Hf0.5Zr0.5O2:N,F in the polar Pca21 orthorhombic phase, 3.12% N and 3.12% F anion-site substitution (zero stress, single Hf16Zr16O60N2F2 SQS, single domain, axis 1 ∥ long axis, axis 3 ∥ P (fluorite reference)) was studied in DFT-r2SCAN (remark: not checked against measurements), where its stiffness coefficient C44 equals 88 GPa, its stiffness coefficient C55 equals 86 GPa and its stiffness coefficient C66 equals 124 GPa.

Within DFT-HSE06, polar orthorhombic (Pca21) ZrO2 with La on 12.5% of the cation sites and W on 6.25% of the cation sites (stress-free, one quasi-random Zr26La4W2O64 cell, single domain, axis 1 the long one and 3 along the polarization as counted from fluorite) (remark: not checked against measurements) is found to have a stiffness coefficient C44 of 66 GPa, a stiffness coefficient C55 of 46 GPa and a stiffness coefficient C66 of 82 GPa.

Within DFT-HSE06, polar orthorhombic (Pca21) Hf0.5Zr0.5O2 with Mg on 6.25% of the cation sites and W on 6.25% of the cation sites (stress-free, one quasi-random Hf14Zr14Mg2W2O64 cell, single domain, axis 1 the long one and 3 along the polarization as counted from fluorite) (remark: not checked against measurements) is found to have a stiffness coefficient C44 of 87 GPa, a stiffness coefficient C55 of 72 GPa and a stiffness coefficient C66 of 112 GPa.

polar orthorhombic (Pca21) ZrO2 with Y on 12.5% of the cation sites, Si on 6.25% of the cation sites and compensating vacancies on 3.12% of the O sites (stress-free, one quasi-random Zr26Y4Si2O62 cell, single domain, axis 1 the long one and 3 along the polarization as counted from fluorite) was studied in DFT-r2SCAN (remark: not checked against measurements), where its stiffness coefficient C44 equals 55 GPa, its stiffness coefficient C55 equals 56 GPa and its stiffness coefficient C66 equals 83 GPa.

ZrO2:N,Cl in the polar Pca21 orthorhombic phase, 1.56% N and 1.56% Cl anion-site substitution (stress-free Zr32O62NCl cell, monodomain, 1 = long axis, 3 = polarization direction with fluorite as the nonpolar reference) was studied in DFT-PBEsol (remark: not checked against measurements), where its stiffness coefficient C44 equals 78 GPa, its stiffness coefficient C55 equals 82 GPa and its stiffness coefficient C66 equals 116 GPa.

terbium-doped HfO2 in the polar Pca2_1 phase, Tb on 6.25% of cation sites with compensating V_O on 1.56% of O sites (zero stress, single Hf30Tb2O63 SQS, single domain, axis 1 ∥ long axis, axis 3 ∥ P (fluorite reference)) was studied in DFT-r2SCAN (remark: not checked against measurements), where its stiffness coefficient C44 equals 90 GPa, its stiffness coefficient C55 equals 80 GPa and its stiffness coefficient C66 equals 120 GPa.